Simulation summary

DFT-r2SCAN run on In4As3Sb (space group Pmm2) finished: average volume per atom = 30.1 Å3/atom
DFT-PBEsol run on PbSe2 (space group I4/mcm), -0.75% biaxial strain in the (001) plane finished: average volume per atom = 26.0 Å3/atom